DFT results

According to r²SCAN, Al4PtRu3 (Pmmm) has a bare plasma frequency ωpl of 5.49 eV, a Fermi velocity vF (rms) of 5.52 ×10⁵ m/s, a ρλ of 11.2 ×10⁻¹⁶ Ω m², a min. plasma freq. of 5.07 eV, a largest principal plasma frequency of 5.81 eV and a product of resistivity and electron mean free path along the most favourable axis of 9.71 ×10⁻¹⁶ Ω m². According to r²SCAN, Nb3FeS6 (P6_322) has an interband ε2 at 0.5 eV of 11, an interband ε2 at 0.75 eV of 6.4, an interband ε2 at 1 eV of 5.4, an interband ε2 at 1.25 eV of 5.5, an interband ε2 at 1.5 eV of 5.7 and an interband ε2 at 2 eV of 5.5. At the r²SCAN+rVV10 level, C16H12ClN3S (P-1) shows an energy offset between the first and second valence bands of 0.20 eV. At the r²SCAN level, RuZrAs (P-62m) shows a bare plasma frequency ωpl of 2.75 eV, a Fermi velocity vF (rms) of 2.31 ×10⁵ m/s, a ρλ of 16.6 ×10⁻¹⁶ Ω m², a min. plasma freq. of 1.77 eV, a largest principal plasma frequency of 4.05 eV and a product of resistivity and electron mean free path along the most favourable axis of 7.91 ×10⁻¹⁶ Ω m².